Simulation summary

According to r²SCAN, B at the Ag Σ11 (113) symmetric tilt GB with [11̄0] tilt axis (fcc) (solute swapped for an Ag atom 2.4 Å from the plane of the boundary, one per 0.70 nm² of boundary area) (remark: this method missed its lab check; the solute relaxes over 1 Å off that site) has a ΔE_seg from a bulk Ag interstitial site (negative = attractive) of 0.57 eV.